Calculated properties

Formula & Space group & Theory & Result \\
\hline
cubic lithium gold oxide (Li$_{3}$AuO) & Pm-3m & DFT-r2SCAN & ΔH$_{f}$ -1.26 eV atom⁻¹ \\
tetragonal AgBa$_{4}$AsTe$_{2}$ & I4/mmm & DFT-r2SCAN & cell volume per atom 42.2 Å^3/atom \\
monoclinic cesium thallium cadmium chloride (CsTlCdCl$_{4}$) & P2$_{1}$/m & r2SCAN+rVV10 & density ρ 4.40 g cm⁻³; decomposition energy (negative if stable) 79 meV per atom; cohesive energy of the solid 2.99 eV atom⁻¹ \\
Li6PdBr6Cl2 & Fm-3m & DFT-r2SCAN & largest atomic magnetic moment 1.13 Bohr magnetons; spontaneous magnetization 0.00 T; E(lowest non-FM order) − E(FM) -33 meV per magnetic atom \\